Computed values

Compound, Symmetry, System, Method, Remark, Result
monoclinic AgCu4F8, C2/m, "neutral missing F atom (site 1 of 3), supercell size: 26 atoms", DFT (r2SCAN), -, net spin magnetization integrated over the cell 4.998 Bohr magnetons; maximum site-projected spin moment 0.751 Bohr magnetons
hexagonal BaPtZn, P6_3/mmc, -, DFT (PBEsol), without LO-TO splitting, ω_max(Γ) 182 cm⁻¹
rhombohedral Mn3Sb2, R-3m, -, DFT (PBEsol), without LO-TO splitting, ω_max(Γ) 277 cm⁻¹
monoclinic Hf3Zr3Zn2O2, Cm, -, DFT (r2SCAN), -, V/N 16.5 Å³/atom